Calculated properties

Calculations on hexagonal BaSrMn<sub>2</sub>O<sub>6</sub> (P-6m2) (+2.4% uniaxial strain along [1-100]) with DFT-r2SCAN (remark: not the ground state) yield a mean lateral strain ε<sub>lat</sub> of -0.472 %.